{"compound": "one N atom on a free-standing trigonal-prismatic (1H) WS2 monolayer with one missing S in each face at the closest possible spacing", "system": "in the landing configuration", "method": "RPBE-D3(0) on r2SCAN+rVV10 geometries", "total magnetic moment μ_tot (spin contribution) [μB]": 1}
{"compound": "interstitial oxygen just below the ruthenium (0001) surface", "system": "least strongly bound atom of the O adlayer (10.5 nm⁻², 6 per cell), lowest-energy site at a depth of up to 2.15 Å, other adatoms remaining on the surface", "method": "RPBE on rescaled rev-vdW-DF2 geometries", "remark": "the same calculation in rev-vdW-DF2 missed its lab check on pure metals", "relative energy vs. surface O [eV]": 2.58}
{"compound": "O vacancy capturing one H in amorphous Sn-Zn-O (Sn:Zn = 1:2)", "method": "DD-PBE0", "remark": "a learned potential made the glass; not checked against measurements", "σ(E_m,min) over sites, metal-bound H → OH, q = +1 [eV]": 0.22, "site-to-site standard deviation of the lowest H hopping barrier, metal-to-metal hops, q = +1 [eV]": 0.61}
{"compound": "beta-Ga2O3", "space_group": "C2/m", "system": "Sn on Ga's site next to a vacancy of O, on the Ga site with 6 O neighbours at a mean 2.00 Å and the O site with 4 Ga neighbours at a mean 2.01 Å, net spin 1 μB at charge +2 and 0 μB at charge +1, in a metastable form at charge +2 and +1", "method": "r²SCAN", "remark": "one charge is never the lowest (negative U); the pair isn't bound at some charges; the host also self-traps holes; such energies were too low in their lab check", "vertical emission energy for radiative capture of a hole by the defect in charge state +1 [eV]": 0.45, "vertical photoionization energy for hole emission from charge state +2 [eV]": 2.66}
{"compound": "CrF3(01-12) at its fivefold site", "system": "reaction CrCl3* → Cr vacancy + CrCl3(g) at a top Cr atom (originally bonded to 5 F), 1.27 nm² cell", "method": "RPBE//r2SCAN+rVV10", "remark": "not checked against measurements; a state may be metastable; includes a rearrangement of the surface", "desorption energy (E_des) of the etch product [eV]": 1.37}
{"compound": "W", "space_group": "Pm-3n, cubic", "system": "vacancy-mediated Ir diffusion, occupying the W lattice site, associated with a missing W atom", "method": "optB86b-vdW on r2SCAN geometries", "remark": "the same calculation in r2SCAN missed its lab check on differences between solutes", "diffusion activation energy at the equilibrium vacancy concentration [eV]": 6.62, "Q at fixed vacancy concentration [eV]": 3.01}
{"compound": "interstitial oxygen near the interface between amorphous HfO2 and the underlying amorphous InGa3Zn2O8", "system": "a-HfO2, 0.7 Å from interface 1, 2 O (q = +2) or 2 Hf + 2 Zn (q = -2) neighbors, E_F at a-InGa3Zn2O8 VBM, chemical potential from the O2 molecule", "method": "HSE06", "remark": "one site in one model; includes a wider rearrangement of the stack; not checked against measurements", "defect formation energy in charge state -1 [eV]": 3.10, "defect formation energy in charge state -2 [eV]": 4.64}
{"compound": "In2O3 (Ia-3) at a substitutional S doping level of 1.9×10²¹/cm³ (4.17% of O positions)", "system": "neutral dopants arranged periodically, fixed undoped r2SCAN cell, without spin-orbit interaction", "method": "HSE06 on r2SCAN geometries", "remark": "not checked against measurements", "ΔE on doping of the lowest split VBM level [eV]": -0.150, "weight of the lowest split VBM level in the spectral function [%]": 16, "doping-induced shift of the second-lowest VBM-derived level [eV]": -0.022, "spectral weight of the second-lowest sublevel of the split valence band edge [%]": 64, "shift on doping of the third-lowest level of the split valence band edge [eV]": 0.535, "weight of the third-lowest level split from the VBM [%]": 9}
{"compound": "the Pd3Si-terminated Fe2P-type Pd2Si(0001) / 7.4 O atoms per nm² / Pd3Si2-terminated Fe2P-type Pd2Si(0001) junction", "system": "listed from the bottom up, close-packed rows parallel, the two leads aligned", "method": "LAK + Landauer transport", "remark": "the same calculation in r2SCAN missed its lab check on sharp joins of pure metals; an idealized interface; may not be converged; a lower structure may exist", "Sharvin-corrected specific resistance [fΩ m²]": 3.77, "mean electron reflectivity [%]": 64.4, "specific Landauer conductance (per unit area) [×10¹⁵ S/m²]": 0.1707}
{"compound": "α-Ga2O3 (R-3c) doped with Nb on 1.56% of the Ga sites (6.5×10²⁰ cm⁻³)", "system": "neutral dopants arranged periodically, fixed undoped r2SCAN cell, without spin-orbit interaction", "method": "TASK on r2SCAN geometries", "remark": "not checked against measurements", "mean position of the second-lowest minority-spin-channel Nb-d state in the conduction band with respect to the valence-band top [eV]": 7.32, "lowest energy of the second-lowest minority-spin Nb-d-like band in the conduction band above the valence band maximum [eV]": 7.20, "top of the second-lowest minority-spin Nb d level in the conduction band above the valence band edge [eV]": 7.39, "occupation of the second-lowest Nb-d state within the conduction band (minority-spin channel) [%]": 0.0, "Nb site share of the second-lowest spin-minority Nb d resonance in the conduction band [%]": 57}
{"compound": "Al8SbAs7", "space_group": "F-43m", "system": "B on Sb's site, an ordered alloy", "method": "HSE06", "B–Al nearest-neighbour bond length for charge 0 [Å]": 2.11, "Δr(B) from the lattice site, q = 0 [Å]": 0.10, "B–Al nearest-neighbour bond length for charge -1 [Å]": 2.10, "Δr(B) from the lattice site, q = -1 [Å]": 0.08, "B–Al nearest-neighbour bond length for charge -2 [Å]": 2.07, "Δr(B) from the lattice site, q = -2 [Å]": 0.02}
{"compound": "bixbyite Y2O3", "system": "vacancy on the Y sublattice paired with a Hf-for-Y substitution (V(Y)–Hf(Y)), charge -1, spin 1/2, on the Y site with 6 O at a mean 2.28 Å and the Y site with 6 O at a mean 2.28 Å, about C1 symmetry, nucleus: O with 4 Y at 2.27 to 2.37 Å, 2.76 Å from the atom with the most spin", "method": "PBEsol on HSE06 geometries", "remark": "this charge is never the stable one", "¹⁷O A_iso [MHz]": -4.80, "anisotropic part b of the ¹⁷O hyperfine interaction (A∥ = a_iso + 2b) [MHz]": -13.2, "¹⁷O NQCC [MHz]": -0.99, "Voronoi spin population of the atom [electrons]": 0.085}
{"compound": "zircon-type HfSiO4", "system": "Cu-for-Hf substitution (Cu(Hf)), charge 0, spin 3/2, about Cs symmetry, nucleus: O with 1 Si at 1.62 Å, 1 Cu at 2.18 Å and 1 Hf at 2.21 Å, 2.18 Å from the atom with the most spin, mean of 2 alike", "method": "HSE06", "remark": "a lower, rearranged state exists; the ground state is unsure", "¹⁷O A_iso [MHz]": -16.8, "anisotropic part b of the ¹⁷O hyperfine interaction (A∥ = a_iso + 2b) [MHz]": -3.72, "¹⁷O NQCC [MHz]": 3.87, "quadrupole asymmetry parameter": 0.84, "Voronoi spin population of the atom [electrons]": 0.070, "spin-up minus spin-down s occupation in the atom's PAW sphere [electrons]": 0.007}
{"compound": "Cl-modified Cu(110) (8.4 Cl nm⁻² added to the bare surface)", "system": "recoil ejection of CuCl from the surface, whole-group outward normal kick of CuCl (shared ligands counted), surface bonds 7 Cu-Cu + 1 Cu-Cl + 2 Cl-Cu, Cu depth 1.82 Å below the highest atom, 0.72 nm² cell at 0 K", "method": "r²SCAN", "average Cu-Cu bond length to the surface before the kick [Å]": 2.53, "Cu–Cl internuclear separation for the bond holding it to the surface before the recoil is applied [Å]": 2.33, "mean length of its Cl–Cu bonds with the surface prior to the kick [Å]": 2.56, "length of the group's internal Cu-Cl bond before the kick [Å]": 2.32, "sum of Bader charges over the group's atoms prior to recoil [e]": -0.21, "Bader partial charge on the recoil copper atom before it is kicked [e]": 0.30}
{"compound": "acid hydrolysis of the Si-C bond of Si(OH)3-C6H5 by H3O⁺ in water (cluster model of an as-deposited or plasma-treated low-k film)", "system": "reactants plus 3 explicit H2O, etchant conc. 1 M, direct non-adduct route", "method": "ωB97M-V/SMD//B3LYP-D4", "remark": "this method missed its lab check; probably too high, as the hydronium must stay beside the bond", "effective activation Gibbs energy at 25 °C (maximum rise above the lowest preceding minimum, reactants included) [kJ/mol]": 129.8, "common logarithm of the transition-state theory (TST) rate per bond per second in 1 molar etchant at 25 °C": -10.0, "log_10 of the second-order transition-state theory rate constant per bond in M⁻¹ s⁻¹ (25 °C, dilute limit)": -10.0}
{"compound": "the reaction CHCC(O)CHCHCC* → CHCCCHCHCC* + O* on Rh(100)", "method": "RPBE//rev-vdW-DF2", "remark": "not checked against measurements", "reaction energy with each species adsorbed separately [eV]": 0.14}
{"compound": "zincblende CdS", "system": "Br-for-S substitution (Br(S)), optimal growth conditions for doping, Br at -1.6 eV and S at -1.61 eV on a chemical-potential scale where the pure elements are 0", "method": "r2SCAN with HSE06 band edges", "remark": "not checked against measurements", "E_form at the VBM (q = +1) [eV]": -1.50, "ΔH_f (E_F = E_VBM + E_g/2) [eV]": -0.44}
{"compound": "reaction MoCp(CO)2(NO)* → MoCp(CO)(NO)* + CO* on Mo(110) precovered with 4.6 NH per nm²", "system": "1.75 nm² surface supercell", "method": "rev-vdW-DF2", "remark": "this method missed its lab check on clean surfaces' barriers", "transition-state energy relative to the gas-phase reactant [eV]": -4.93, "E_TS(covered) − E_TS(clean), both relative to the gas phase [eV]": 0.65}
{"compound": "amorphous Si3N4 with 4.3 F and 4.3 NH per nm²", "system": "etch step (*N)2(*NH)SiF + HF(g) → (*N)(*NH)SiF2 + *NH (HF breaking the Si-N back bond (to *N)), at the Si that starts bonded to F at 1.59, N at 1.69, N at 1.80 and N at 1.84 Å, whose 1.80 Å bond breaks, 1.16 nm² cell", "method": "RPBE//r2SCAN+rVV10", "remark": "r2SCAN+rVV10 missed its lab check on barriers; its edge-sharing tetrahedra may be unusually reactive; one patch of a glass that a learned potential made; one site of one small amorphous model; the surface is metastable, as it has a lower form", "activation energy from the adsorbed state [eV]": 1.36, "ΔE_TS vs. isolated reactants [eV]": 1.11}
{"compound": "Ta5N6", "space_group": "P63/mcm", "system": "Mo on Ta's site, the lowest of the inequivalent sites", "method": "optB86b-vdW on r2SCAN geometries", "remark": "not checked against measurements", "heat of solution of molybdenum (references: bulk Mo and bulk Ta) [eV]": 1.44}
{"compound": "gaseous MoH4", "system": "name: molybdenum tetrahydride", "method": "binary-encounter-Bethe (BEB) theory on G0W0 levels//ωB97X-D3(BJ)", "remark": "not checked against measurements", "total ionization cross section at an incident electron energy of 10 eV [Å²]": 0.0489, "total ionization cross section at an incident electron energy of 12 eV [Å²]": 0.335, "total ionization cross section at an incident electron energy of 15 eV [Å²]": 1.84, "total ionization cross section at an incident electron energy of 20 eV [Å²]": 3.92, "total ionization cross section at an incident electron energy of 30 eV [Å²]": 6.21, "total ionization cross section at an incident electron energy of 50 eV [Å²]": 7.58}
{"compound": "amorphous-phase TiSi2O6", "system": "reaction Ti-O + NH3 → Ti-NH2 + H-O of one molecule with one Ti-O bond, at a typical Ti–O–Ti linkage of 120°, breaking bond 1.79 Å, target Ti bonded to 5 O, leaving O to 2 Ti", "method": "PBE0-D3(BJ) on r2SCAN+rVV10 geometries", "remark": "a learned potential made the glass; the attacked bond doesn't fully break; a higher saddle may lie on the way", "theoretical zone-center band gap of the transition-state supercell [eV]": 3.88}
{"compound": "low-cristobalite SiO2(101) (single-silanol coverage: 4.9 nm⁻²)", "system": "band of the bend of OH bonded to Si (the higher in wavenumber of 2 such; 2 modes per cell) at the reacting site after the step O-SiMe3* + Sn(NMe2)4 → O-Sn(NMe2)3* + SiMe3(NMe2) (earlier: SiMe3(NMe2) binds at O-H and loses NMe2 as HNMe2), 1.6 nm² supercell", "method": "r2SCAN+rVV10", "remark": "such values missed their lab check in r2SCAN+rVV10; the product may have lower forms", "harmonic wave number of the lowest-energy mode in the band [1/cm]": 1023, "ω_harm (highest mode of the band) [1/cm]": 1044}
{"compound": "clean AlN(11-20) surface", "system": "reaction Zn(C2H5)2(g) → ZnC2H5* + C2H5* (dissociative adsorption; ZnC2H5 goes to the N atom and C2H5 to the Al atom) at two bonded surface atoms (bare Al and bare N), 1.07 nm² surface cell", "method": "rev-vdW-DF2//r2SCAN+rVV10", "remark": "not checked against measurements", "adsorption energy prior to reaction (negative values indicate binding) [eV]": -1.91}
{"compound": "one additional O atom incorporated in an amorphous TaC matrix", "system": "one simulation cell, energetically preferred site, three Ta atoms at 2.02, 2.02 and 2.06 Å, ZPE neglected", "method": "PBEsol on rescaled r2SCAN geometries", "remark": "not checked against measurements; a site's energy may be too low, if the glass itself settled; a most stable site has a host atom moved to another place, and a lower one may have been missed; a learned potential made the glass", "dissolution energy per atom from gaseous triplet O2 at the most stable site [eV]": -3.94}
{"compound": "amorphous gallium-zinc oxide (5:1 Ga:Zn)", "system": "O atom (neighbours Ga at 1.85 Å (which has 4 O), Ga at 2.02 Å (4 O), Ga at 2.06 Å (5 O), Ga at 2.13 Å (6 O)), quenched structure 8, no defects, broadening of 1 eV, energy axis shifted so the ZnO peak matches experiment", "method": "r2SCAN with a full core hole", "remark": "such values missed their lab check; a learned potential made the glass", "O K-edge absorption onset at a cross section of 0.25 Mb [eV]": 533.20, "O K-edge XAS centroid (528–548 eV) [eV]": 538.74, "oxygen K-edge absorption peak energy (1st of 3 peaks) [eV]": 534.7, "position of the 2nd of 3 oxygen K-edge absorption peaks [eV]": 538.6, "O K-edge absorption peak energy (3rd of 3 peaks) [eV]": 542.2}
{"compound": "Co(acac)3 adsorbed on Si-terminated CoSi2(111) precovered with 4.0 I per nm²", "system": "1.49 nm² cell, acac: acetylacetonate", "method": "r2SCAN+rVV10//rev-vdW-DF2", "remark": "the same calculation in rev-vdW-DF2 missed its lab check on clean surfaces", "adsorption energy (negative values indicate binding) [eV]": -1.13}
{"compound": "HfI4* + SiH3* → HfI3* + SiH3I* over Si-terminated HfSi(210), with the axes ordered b < c < a", "method": "optB88-vdW//rev-vdW-DF2", "remark": "this method puts whole depositions too far uphill", "reaction energy with each species adsorbed separately [eV]": 0.30}
{"compound": "C-doped 2H-MoS2 (P63/mmc) with 2.08% of S sites substituted (7.7×10²⁰ cm⁻³)", "system": "bulk layered host, neutral dopants in periodic supercell geometry, lattice parameters held at undoped r2SCAN+rVV10 values, site sym. 3m", "method": "r2SCAN+rVV10", "remark": "not checked against measurements", "interatomic distance from C averaged over its first nearest neighbors (1NN) [Å]": 2.018, "C displacement from the substitutional site [Å]": 0.69, "avg. NN bond length of the replaced host atom (undoped) [Å]": 2.405}
{"compound": "arsenic vacancy near the Al2O3/In0.5Ga0.5As(110) interface", "system": "0.6 Å into the In0.5Ga0.5As from interface 1, the upper (110) face of In0.5Ga0.5As against Al2O3, at a site bonded to 1 Al + 2 Ga + 1 In", "method": "HISS", "remark": "one site in one model; a metastable level in HSE06; the same calculation in HSE06 missed its lab check", "ε(+3/+2) − E_VBM, In0.5Ga0.5As [eV]": 0.10, "ε(+1/0) − E_VBM, In0.5Ga0.5As [eV]": 0.76}
{"compound": "β-ZrF4(100) carrying one extra ZrF4 formula unit", "system": "reaction Zr* + 4 F* + 4 NH3(g) → Zr(NH2)4(g) + 4 HF(g) at the added Zr atom (originally bonded to 6 F), surface unit cell of 1.54 nm²", "method": "HSE06-D3(BJ)//r2SCAN+rVV10", "remark": "r2SCAN+rVV10 missed its lab check on which materials etch", "overall reaction energy per atom removed [eV]": 6.61}
{"compound": "layered hexagonal (held flat) AlN with Mg on 25% of the cation sites and Ta on 12.5% of the cation sites", "system": "clamped to the wurtzite phase's (0001) plane at -3% biaxial strain, one quasi-random Al30Mg12Ta6N48 cell", "method": "r²SCAN", "remark": "not checked against measurements", "a-axis length [Å]": 3.125, "c-axis length [Å]": 4.685}